First-principles data

Ti2VSi2Ge [Cmmm]
functional: DFT-PBEsol
enthalpy of formation: -0.50 eV atom⁻¹

tetragonal K4AgAuBr10 [#99]
functional: MS1
enthalpy of formation: -1.07 eV atom⁻¹

rhombohedral CuNbO3 [#148]
functional: AM05
remark: doubtful: it includes the strain energy of another functional's geometry
enthalpy of formation: -1.99 eV atom⁻¹

orthorhombic MgHgSe2 [#31]
functional: DFT-PBEsol
enthalpy of formation: -0.69 eV atom⁻¹

orthorhombic RuNi4 [#71]
functional: PET-OMat-S (machine-learned potential)
enthalpy of formation: 0.07 eV atom⁻¹

orthorhombic Cs2RbMg12As9 [#65]
functional: DFT-PBEsol
enthalpy of formation: -0.65 eV atom⁻¹

Mg2CuAl [P4mm]
functional: OFR2
remark: doubtful: it includes the strain energy of another functional's geometry
enthalpy of formation: -0.05 eV atom⁻¹

tetragonal Ni5AlSe2 [#139], nanosheet, layer number N = 1
functional: DFT (LDA)
remark: doubtful: it includes the strain energy of another functional's geometry
enthalpy of formation: -0.40 eV atom⁻¹